| compound | method | remark | shortest I–W bond length, charge state -1 [Å] | Bader charge on I (q = -1) [e] |
|---|---|---|---|---|
| S-site I in free-standing 2H-WS2 single layer | HSE06 | such sites, shapes and spins missed their lab check | 2.90 | -0.33 |